Computed values

formula & symmetry & theory & spin contribution to the magnetization [T] \\
\hline
cubic Cu$_{4}$MnZr & F$\bar{4}$3m & r²SCAN + SOC & 0.56 \\
cubic Ni$_{7}$Mg & Fm$\bar{3}$m & r²SCAN + SOC & 0.56 \\
cubic MnCrVSi & F$\bar{4}$3m & r²SCAN + SOC & 0.50 \\
cubic Al$_{3}$FeSr & Pm$\bar{3}$m & r²SCAN + SOC & 0.11 \\
cubic PtNi$_{4}$Nb & F$\bar{4}$3m & r²SCAN + SOC & 0.17 \\
tetragonal CoFeSc$_{4}$ & P4/mmm & r²SCAN + SOC & 0.18 \\
cubic CrAsTe & P2$_{1}$3 & r²SCAN + SOC & 0.54 \\
MnNiCuGa & F-43m & r²SCAN + SOC & 0.97 \\